First-principles data

| crystal | system | functional | remark | stable charge across the gap of β-Ga2O3 [e] |
|---|---|---|---|---|
| Al on Ga's site with added H near the interface of amorphous SiO2 on β-Ga2O3(-201) | 2.5 Å into the β-Ga2O3 from interface 1 | TASK | one site in one model; shallow levels aren't counted | 1 |